Computed values

Calculations on YMgPd6 [P4/mmm] with r²SCAN yield a states at the Fermi level per eV per atom of its element (Y 4d) of 0.62 and a states at the Fermi level per eV per atom of its element (Pd 4d) of 0.79.